DFT results

Formula  Space group  System  Functional  Result
beta-Si3N4  -  nitrogen interstitial, charge +2, spin 1/2, about Cs symmetry, nucleus: N with 1 N at 1.17 Å and 1 Si at 1.74 Å, part of the defect and with the most spin  DD-PBE0 on HSE06 geometries  ¹⁴N isotropic hyperfine coupling constant 30.5 MHz; axial part b of the ¹⁴N hyperfine interaction (A∥ = a_iso + 2b) 33.7 MHz; ¹⁴N nuclear quadrupole coupling constant 4.37 MHz; ∫(ρ↑ − ρ↓) dV over the atom's Voronoi cell 0.595 electrons
wurtzite AlN  #186  aluminum on the nitrogen site, charge +1, spin 3/2, about C3v symmetry, nucleus: N with 4 Al at 1.88 to 1.89 Å, 2.95 Å from the atom with the most spin, mean of 3 alike  PBEsol on HSE06 geometries  ¹⁴N isotropic hyperfine coupling constant 7.99 MHz; axial part b of the ¹⁴N hyperfine interaction (A∥ = a_iso + 2b) 1.41 MHz; ¹⁴N nuclear quadrupole coupling constant 0.36 MHz; ∫(ρ↑ − ρ↓) dV over the atom's Voronoi cell 0.094 electrons
wurtzite GaN  #186  silicon substitutional on nitrogen, charge 0, spin 1/2, about C1 symmetry, nucleus: N with 4 Ga at 1.93 to 1.97 Å, 3.26 Å from the atom with the most spin  HSE06  ¹⁴N isotropic hyperfine coupling constant 11.9 MHz; axial part b of the ¹⁴N hyperfine interaction (A∥ = a_iso + 2b) 3.86 MHz; ¹⁴N nuclear quadrupole coupling constant 0.34 MHz; EFG asymmetry parameter η 0.27; ∫(ρ↑ − ρ↓) dV over the atom's Voronoi cell 0.073 electrons; s-orbital spin population in the atom's PAW sphere 0.005 electrons
sinoite (Si2N2O)  -  boron substitutional on silicon next to hydrogen in an interstitial position, charge +1, spin 1/2, about C1 symmetry, nucleus: N with 1 B at 1.64 Å and 2 Si at 1.80 to 1.82 Å, with the most spin  PBEsol on HSE06 geometries  ¹⁴N isotropic hyperfine coupling constant 12.9 MHz; axial part b of the ¹⁴N hyperfine interaction (A∥ = a_iso + 2b) 22.2 MHz; ¹⁴N nuclear quadrupole coupling constant 1.15 MHz; ∫(ρ↑ − ρ↓) dV over the atom's Voronoi cell 0.469 electrons